1. monoclinic hafnium(IV) oxide, F-In pair (FO–InHf), charge +1, spin 1/2, on the O site with 3 Hf at a mean 2.08 Å, about C1 symmetry, nucleus: O with 2 Hf at 2.04 to 2.10 Å and 1 In at 2.09 Å, 2.81 Å from the atom with the most spin: DD-PBE0 on HSE06 geometries ¹⁷O Fermi contact term -4.32 MHz, electron–nuclear dipolar coupling constant T for ¹⁷O (A∥ = A_iso + 2T) -5.43 MHz, ¹⁷O NQCC -2.48 MHz, spin-up minus spin-down electron count in the atom's Voronoi cell 0.029 electrons
2. chlorine in-diffusion at Mo(111), 1.9 Cl atoms/nm², from its most stable site on the surface to that 2.15 to 4.3 Å deep: rev-vdW-DF2 (remark: not checked against measurements; the saddle leads to a state with a displaced host atom) energy barrier for the entire pathway, neglecting zero-point vibrational energy 8.52 eV, ZPE correction to the activation energy 0.03 eV, attempt frequency at 300 °C 3.6e+11 s⁻¹
3. diantimony tritelluride (Sb2Te3), tellurium recoil atom, tetradymite structure, bonded to 6 Sb, 140-atom cell at 0 K, at r2SCAN+rVV10's lattice, kicked about 3° off the line of one of its bonds, towards that neighbour, 3° from pointing at a bonded neighbour, 132° from the c axis, on a line that passes 0.2 Å from the Sb atom 3.2 Å ahead, one trajectory after a recoil of 9.09 eV: r²SCAN molecular dynamics displacement of the primary knock-on atom from its lattice site at 881.56 fs 0.24 Å
4. fluorinated monoclinic ZrO2(-111) surface at a F coverage of 18.0 nm⁻², ligand transfer F* + NbCl5 → Cl* + NbFCl4, which hands Cl to a top Zr atom (originally bonded to 5 F and 3 O), 1.33 nm² cell: r²SCAN+rVV10 (remark: not checked against measurements; other bonds change too; the product has a lower form; the starting site has a lower form; the surface is metastable, as it has a lower form) energy of the separated products relative to the separated reactants 0.96 eV, desorption energy (E_des) of the gas-phase product 1.28 eV
5. InGaZnO4 (P2/m), Al on Ga's site next to interstitial F, with its cations ordered, net spin 3 μB at charge +2 and 2 μB at charge +1: DFT (r2SCAN) (remark: the same atoms are lower as another defect; one charge would lose its carrier to a band; depends on the cell's size; such barriers missed their lab check, and real ones can be far lower) Marcus activation energy for hole capture by the defect in charge state +1 0.37 eV
6. H-passivated Ge(110) slab, one H per top Ge atom, with 0.7 HF per square nanometre adsorbed on it, 1.36 nm² cell: r²SCAN+rVV10 (remark: a rebuilt layer, which a real surface needn't reach) number of broken back bonds per cell 1
7. Pt on Si's site near the interface of pseudomorphic Si0.75Ge0.25 on Si(001), 1.9 Å into the Si from interface 1, at a site bonded to 4 Si: hybrid DFT (HSE06) (remark: one site in one model) thermodynamic charge-state transition energy (0/-1) from the top of the silicon valence band 0.89 eV, CTL (0/-1) depth below the Si CBM 0.23 eV
8. CH2CHCHCCH2* → CH2CCHCCH2* + H* on η2-CuAl(001) (Al/Cu-terminated, axis convention b < c < a): harmonic transition-state theory on r²SCAN+rVV10//rev-vdW-DF2 (remark: the same calculation in rev-vdW-DF2 missed its lab check on barriers) log10(k_1/s⁻¹), forward step, T = 200 °C -1.1, log10(k_1/s⁻¹), forward step, T = 300 °C 1.4, log10(k_1/s⁻¹), forward step, T = 400 °C 3.1, log10 of the reverse rate constant in s⁻¹ at 300 °C, per site at unit coverages 7.3, log10 of the reaction probability per gas-surface collision at 300 °C 0.0